Calculated properties

Formula, Space group, Theory, Remark, ΔE_mix vs. C2/m CaPb2Br6 and C2/m CaPb2Cl6 [meV per atom]
CaPb2Br5Cl, "Cm, No. 8", DFT-HSE06, doubtful: it includes the strain energy of another functional's geometry, -1.026